First-principles data

Calculations on ClCs3O in Pnma, #62 with r2SCAN meta-GGA yield a calculated density of 4.30 g/cc, a signed distance to the hull of all other phases (positive above) of -11 meV/atom and a cohesive energy of 2.82 eV per atom.